Calculated properties

* amorphous gallium zinc oxide with an atomic Ga:Zn ratio of 2:1, Zn atom (bonded to 4 O; 3.41 Å from the defect) at an O vacancy holding one H (charge -1; as H on metal; the missing O was bonded to 2 Ga and 2 Zn; nearest metals Ga at 1.6 Å, Ga at 2.1 Å, Zn at 2.4 Å, Zn at 3.3 Å and Zn at 3.4 Å): r2SCAN (remark: such values missed their lab check; a learned potential made the glass; metals trap two of the electrons; includes a lasting rearrangement of the glass) C_Q (e²qQ/h) of ⁶⁷Zn 18.5 MHz, EFG asymmetry parameter η 0.61
* gaseous Zn(Me-amd), name: (N,N'-dimethylacetamidinato)zinc: binary-encounter-Bethe (BEB) theory on G0W0 levels//ωB97X-D3(BJ) (remark: not checked against measurements) electron ionization (EI) cross-section peak energy 78 eV
* amorphous Ta2O5, one Kr atom, at one cell's lowest site, centred 2.81 Å from the nearest atom of the undisturbed glass, closest contact Kr to O 2.96 Å, at rest: r2SCAN+rVV10 (remark: a learned potential made the glass) QTAIM charge of Kr 0.04 e, maximum host-atom displacement 0.28 Å, distortion energy of the glass matrix 0.17 eV
* gaseous Al(OH2), name: aquaaluminium: PBE0-D3(BJ)//ωB97X-D3(BJ) (remark: not checked against measurements; a structure keeps a stray imaginary mode; the neutral has a lower form; this method's vertical and adiabatic electronic energies are in an impossible order, so at least one is poor) adiabatic EA with rearrangement of the anion 2.66 eV
* amorphous gallium zinc oxide with an atomic Ga:Zn ratio of 5:1, O atom (bonded to 3 Ga at 1.94 to 1.97 Å), no defects, quench #6: LAK on r2SCAN geometries (remark: such values missed their lab check; a learned potential made the glass) ¹⁷O C_Q 2.86 MHz
* ZrF4(-111) in the β phase, ligand transfer F* + AlCl(CH3)2 → Cl* + AlF(CH3)2, which hands Cl to a top Zr atom (originally bonded to 6 F), cell area 1.80 nm²: RPBE//r2SCAN+rVV10 (remark: not checked against measurements) binding energy of the reactant on the surface before reaction (negative if bound) -0.06 eV, ΔE (separated reactants → separated products) 0.14 eV, energy of the adsorbed product state with respect to the separated reactants 0.06 eV, reaction energy of the product desorption step 0.08 eV
* Si(111) fully capped with H on top Si sites, 5.2 nm⁻² of which have been exchanged for Br, one impact of a neutral 25 eV Ar atom, 0° incidence, line of flight 0.73 Å from Br located 2.2 Å above the top and 0.72 Å from Si located at the top, surface temperature 0 K, depths relative to the host's highest atom, below positive: r2SCAN molecular dynamics (remark: one trajectory, not a mean) projectile depth position (t = 1.2 fs) -5.98 Å, projectile depth position (t = 7.1 fs) -5.33 Å, projectile depth position (t = 13 fs) -4.69 Å, projectile depth position (t = 19 fs) -4.06 Å, projectile depth position (t = 26.9 fs) -3.45 Å, projectile depth position (t = 28.5 fs) -3.38 Å
* AlN (aluminium nitride), (O_N + Zr_Al) complex, charge -2, atom: O with 3 Al at 1.79 to 1.98 Å, 1 Zr at 2.10 Å and 1 N at 2.30 Å, part of the defect: r2SCAN ΔSCF (remark: such values missed their lab check) O 1s binding energy minus that of oxygen substituting for nitrogen in charge state +1 -4.32 eV, O 1s initial-state CLS vs. O_N (q = +1) -4.16 eV, final-state contribution to the O 1s core-level shift relative to O on the N site in charge state +1 -0.16 eV
* gallium aluminum phosphide GaAl3P4 (P-43m), vanadium-on-Ga substitution, atomically ordered alloy: r2SCAN no. of unpaired electrons for defect charge +1 1, no. of unpaired electrons for defect charge 0 2, no. of unpaired electrons for defect charge -1 3, local magnetic moment on the V atom in charge state +1, within its PAW sphere 1.16 Bohr magnetons, local magnetic moment on the V atom in charge state 0, within its PAW sphere 1.88 Bohr magnetons, local magnetic moment on the V atom in charge state -1, within its PAW sphere 2.34 Bohr magnetons
* pristine (111) facet of Ir, ordered monolayer of the alcohol C10H5F17O (R-OH → RO* + ½ H2, R = 1H,1H,2H,2H-perfluorodecyl): BEEF-vdW on rev-vdW-DF2 geometries (remark: this kind of calculation missed its lab check) coverage Γ of lowest E per molecule (tested at 2.24, 2.62 and 3.14) 3.14 molecules/nm²
* diamond-cubic Ge (Fd-3m), Cr on Ge's site, at the measured lattice, charge 0, spin 1, about Td symmetry, nucleus: Ge with 4 Ge at 2.45 Å, 7.97 Å from the atom with the most spin, mean of 12 alike: HSE06 (remark: may be spin-contaminated; the isotropic part lacks core polarization) isotropic ⁷³Ge hyperfine constant 1.13 MHz, ⁷³Ge dipolar hyperfine constant T (A∥ = a_iso + 2T) 0.27 MHz
* intermetallic Al2Sc (Fd-3m), isolated 1.09 nm thick (111) slab, 9 atomic layers thick, Al surface and Sc subsurface layers on each side, 1.64 Å apart before relaxation: RPBE on rescaled r2SCAN geometries (remark: this method missed its lab check on elements' work functions) Φ 4.22 eV